DFT results

the gas-phase dissociative electron attachment e⁻ + CHCl3 → CHCl2 + Cl⁻; CCSD(T)//ωB97X-D3(BJ) (remark: not checked against measurements); 0 K thermochemical threshold energy: -0.39 eV
additional Cl atom in a-Ta4N5, in one cell, at the highest saddle of the easiest endless path, with nearby atoms Ta 2.36, N 2.38, N 2.43, N 2.52, N 2.52, Ta 2.58, Ta 2.63, Ta 2.99 Å away, without zero-point energy; RPBE on rescaled r2SCAN geometries (remark: not checked against measurements; for H in metallic glasses such barriers are mostly above the measured ones; a learned potential made the glass); permeation activation energy (per atom, referenced to gas-phase Cl2): 3.25 eV
HfO2/SiO2 on Si(001) (model 2), Si atom (bonded to 4 Si at 2.35 to 2.36 Å; 7.2 Å into the Si from the Si/SiO2 interface at the channel's lower face) in a stack; PBEsol ΔSCF on HSE06 geometries (remark: atoms' shifts narrowly missed their lab check; one small model of the interface; the frozen core made Si's shifts 12% too large in test molecules); ΔEB(Si 2p) referenced to the average line position inside the silicon: -0.01 eV; initial-state ΔBE(Si 2p) vs. mean line in the Si interior: -0.01 eV; final-state screening component of the Si 2p XPS shift from the mean line in the bulk-like region of the Si: 0.00 eV
HfSiO4 (I41/amd), Sn on Hf's site; HSE (remark: this charge state isn't settled); r_min(Sn–O), charge state q = +2: 2.01 Å; Sn dopant offset from the lattice site at q = +2: 0.28 Å; r_min(Sn–O), charge state q = 0: 2.09 Å; Sn dopant offset from the lattice site at q = 0: 0.00 Å; r_min(Sn–O), charge state q = -2: 2.29 Å; Sn dopant offset from the lattice site at q = -2: 0.00 Å